Computed values

Compound	Space group	System	Method	Remark	Result	experimental value
Na3 Te3 Tl1	Pm3̄m	-	DFT (LDA)	-	calculated Eg 0.00 eV	-
Mo1 N3 W2	R32	point defect V_N⁰, 24-atom cell, chemical potentials of the pure elements	DFT-r2SCAN	-	formation enthalpy -0.03 eV	-
CaBe2Ge2	P4/nmm	(100) surface, 4.0 Å film	PBE+D3(BJ)	doubtful: it includes the strain energy of another functional's geometry	surface energy σ 1.21 J/m^2	-
WSSe	P-6m2	neutral W vacancy (next to 6 Se), 24-atom cell, from the pure elements	PBE+D3(BJ)	-	formation enthalpy 4.78 eV	-
C1 N1 Na1 O1	R3m	(112̄0) face, 5.2-Å-thick slab	DFT-r2SCAN	-	mean nearest-neighbour distance 1.473 Å; slab thickness between the outermost nuclei 3.635 Å; shortest interatomic contact 1.185 Å	-
rock-salt magnesium monoxide	-	(001) face, 8.5-Å-thick slab	DFT-r2SCAN	-	electron affinity χ 1.33 eV	MgO (Fm-3m): electron affinity = 1.2 eV
GeHf2O6	C222	N substituting for O (next to 2 Hf), 16.7% N	revTPSS	-	net magnetic moment of the simulation cell (spin only) 1 μ_B; largest local spin magnetic moment μ_spin 0.541 μ_B	-
Ge1 La1 Sc1	I4/mmm	(100) face, 8.6-Å-thick slab	PET-MAD-S 1.6 (machine-learned potential)	-	surface energy σ 1.18 J/m^2	-
Bi1 Nb1 O8 Si2	I4̄m2	-	SevenNet-0 (machine-learned potential)	-	softest optical mode frequency at q = 0 (negative if unstable) 96.35 cm^-1	-
HfZrCN	R3m	neutral Zr vacancy, 28-atom cell, from the pure elements	DFT-PBEsol	-	formation enthalpy 5.74 eV	-
CoNiSi2	P21	(001) surface, 17.9 Å film	DFT-PBE	-	density of electronic states g(E) within roughly 0.2 eV on either side of the Fermi level 0.481 states/eV per atom	-
ordered Ta₀.₅Nb₀.₅N	P6̄m2	(112̄0) face, 8.9-Å-thick slab	DFT (LDA)	-	density of electronic states g(E) within roughly 0.2 eV on either side of the Fermi level 0.375 states/eV per atom	-
ordered In₀.₅Ga₀.₅P₀.₅As₀.₅	Pm	(010) face, 10.2-Å-thick slab	HSE06@PBE	-	electron affinity χ 3.87 eV	-
ordered Cd₀.₅Zn₀.₅S₀.₇₅Te₀.₂₅	P3m1	-	PET-MAD-S 1.6 (machine-learned potential)	-	C44 16.41 GPa; Voigt-Reuss-Hill Poisson ratio ν_VRH 0.344	-
ordered MnS₀.₅Se₀.₅	R3̄m	point defect I_Se, substituted fraction x = 1/7	PET-OMat-S (machine-learned potential)	-	energy of substitution 1.04 eV	-
C15b Laves phase MgCu₄Sn	-	point defect Ga_Mg, substituted fraction x = 1/4	DFT-r2SCAN	-	density of electronic states g(E) within roughly 0.4 eV on either side of the Fermi level 0.176 states/eV per atom	-